First-principles data

Task: estimate the HSE06 result for the neutral O vacancy (VO) in orthorhombic GeO<sub>4</sub>Si [Cmcm] (O-rich regime).
Answer: formation energy E<sub>f</sub> 4.3 eV

Task: estimate the r2SCAN result for the neutral Al vacancy (VAl) in hexagonal Al<sub>3</sub>C<sub>8</sub>Ta<sub>12</sub> [P6<sub>3</sub>/mcm] (Al-rich regime).
Answer: formation energy E<sub>f</sub> 2.7 eV

Task: estimate the r2SCAN+rVV10 result for the neutral Sb vacancy (VSb) in trigonal Bi<sub>2</sub>SbTe<sub>3</sub> [P-3m1] (Sb-rich regime).
Answer: formation energy E<sub>f</sub> 1.8 eV

Task: estimate the r2SCAN result for the neutral O vacancy (VO) in alpha-quartz O<sub>2</sub>Si (O-rich regime).
Answer: formation energy E<sub>f</sub> 5.6 eV